DFT results

Calculations on monoclinic Bi11F36Pb [No. 5] with r2SCAN0 yield a mean atomic volume of 12.8 Å³/atom.
With r2SCAN, we obtain for monoclinic La2Ni [No. 12] (remark: the magnetic order is undecided) a net spin moment of 0.14 μ_B/atom.
Calculations on Nb3Te4S2 [C2/m] with r2SCAN+D4 yield an elongation of the equilibrium crystal shape of 1.09, an equilibrium crystal shape (ECS) flatness of 3.2, an area fraction of the dominant facet family in the Wulff shape of 57 %, a weighted surface energy of the Wulff shape of 0.31 J/m2, an E_f of a 5 nm nanoparticle of -0.687 eV per atom and a sphericity Ψ of the equilibrium particle shape of 0.72.
Calculations on the (100) surface of rock-salt SrTe [Fm-3m] with r2SCAN+rVV10 yield an ionization potential of 4.73 eV.